Simulation summary

Crystal  Symmetry  Case  Theory  Lowest optical phonon frequency at Γ (imaginary shown as negative) [cm-1]
α-stannous oxide  -  +3.6% equibiaxial strain in (001)  r²SCAN+rVV10  106.4
YNbN2S  P-6m2  uniaxial strain ε = +0.5% along [0001]  MACE-MPA-0 (machine-learned potential)  58.19
YSc4AlN6  Cm  -  SevenNet-0+D3(BJ) (machine-learned potential)  131.6
ordered Mg0.5Zn0.5O  R-3m  uniaxial strain ε = -0.5% along [11-20]  rigid-ion Morse (force field)  122.9